First-principles data

With r²SCAN+rVV10//rev-vdW-DF2, we obtain for AlF on the Al-terminated (110) surface of D0₂₃ ZrAl3 (remark: the same calculation in rev-vdW-DF2 missed its lab check) an adsorption energy ΔE_ads (exothermic negative) of -2.15 eV and a formation energy referenced to solid Al and gas-phase HF and H2 of -1.70 eV. With optB88-vdW//rev-vdW-DF2, we obtain for Al(C2H5)3 adsorbed on Al-terminated RuAl(100) precovered with 11.2 F per nm² (1.07 nm² cell) (remark: the same calculation in rev-vdW-DF2 missed its lab check on clean surfaces; the layer rearranges into a higher form than its reference, and a lower one may exist; it may split as it lands) an adsorption energy ΔE_ads (exothermic negative) of -1.65 eV. Calculations on Si3H8* on Si-terminated TaSi2(10-12) precovered by CH3* at 7.9 nm⁻² (1.53 nm² surface supercell) with RPBE//rev-vdW-DF2 (remark: the same calculation in rev-vdW-DF2 missed its lab check on clean surfaces; the surface itself rearranges; the layer rearranges into a lower form than its reference; an adsorbed state may be short-lived; it may split as it lands; the layer has a lower arrangement that the search missed) yield an adsorption energy ΔE_ads (exothermic negative) of 0.26 eV. Calculations on NH2 adsorbed on Si(100)-(2×1), with one Br on each dimer atom (coverage 0.85 per nm², intact) with RPBE-D3//r²SCAN+rVV10 (remark: not checked against measurements; at best metastable, as a reacted form is lower in r2SCAN+rVV10; a bond of the surface opens) yield an adsorbate binding energy E_b (more negative = stronger binding) of -1.26 eV. With rev-vdW-DF2, we obtain for Ru(Me-amd)2(CO)2 adsorbed on Ru(0001) precovered with 4.4 C2H5 per nm² (1.59 nm² cell, Me-amd: N,N'-dimethylacetamidinate) (remark: this method missed its lab check on clean surfaces; the layer rearranges into a higher form than its reference, and a lower one may exist; the search may have missed a lower arrangement of the layer) an adsorption energy ΔE_ads (exothermic negative) of -1.93 eV. With HSE06-D3//r²SCAN+rVV10, we obtain for SiMe3(NHSiMe3) adsorbed on fluorinated bixbyite Y2O3(111), with 3.1 bridging F per nm² (coverage 0.52 per nm², intact) (remark: not checked against measurements) an adsorbate binding energy E_b (more negative = stronger binding) of -1.46 eV. Calculations on NH3 adsorbed on the Rh(111) surface precovered with 9.9 × 10^14 CO/cm² (1.01 nm² surface supercell) with optB88-vdW//rev-vdW-DF2 (remark: the same calculation in rev-vdW-DF2 missed its lab check on clean surfaces) yield an adsorption energy ΔE_ads (exothermic negative) of -1.53 eV and a ΔΔE_ads vs. clean surface (positive = weaker binding) of -0.40 eV. With rev-vdW-DF2, we obtain for CH4 adsorbed on Cu(100), with half a layer of Cl in fourfold hollows (c(2×2)) (coverage 0.99 per nm², intact) (remark: not checked against measurements) an adsorbate binding energy E_b (more negative = stronger binding) of -0.12 eV. With RPBE//rev-vdW-DF2, we obtain for SiH4 adsorbed on silicon-terminated Mo3Si(110) after deposition of 8.9 at./nm² of silicon (1.35 nm² surface supercell) (remark: the same calculation in rev-vdW-DF2 missed its lab check on clean surfaces) an adsorption energy ΔE_ads (exothermic negative) of 0.13 eV. With r²SCAN+rVV10, we obtain for GaMe3 adsorbed on AlN(10-10), with one F on each top Al and one H on each top N (undissociated, 1.08 molecules/nm²) (remark: not checked against measurements) an adsorbate binding energy E_b (more negative = stronger binding) of -0.74 eV. With r²SCAN+rVV10//rev-vdW-DF2, we obtain for Zn(C2H5)2_ad on the molybdenum (110) facet already bearing Cp ligands at a surface density of 2.3 nm⁻² (1.75 nm² surface supercell) (remark: the same calculation in rev-vdW-DF2 missed its lab check on clean surfaces) an adsorption energy ΔE_ads (exothermic negative) of -1.80 eV. With r²SCAN+rVV10//rev-vdW-DF2, we obtain for Cu(P(CH3)3)(acac) adsorbed on Al/Cu-terminated η2-CuAl(001) (axes b < c < a) (acac: acetylacetonate) (remark: the same calculation in rev-vdW-DF2 missed its lab check) an adsorption energy ΔE_ads (exothermic negative) of -3.60 eV and a ΔE_form, energy zero set by solid Cu and CH4, H2O, PH3 and H2 gases of 4.30 eV.